DFT results

Formula	Symmetry	Theory	Formation enthalpy [eV atom⁻¹]
filled β-cristobalite-type CsTaN2	Fd-3m, #227	r2SCAN+rVV10	-1.2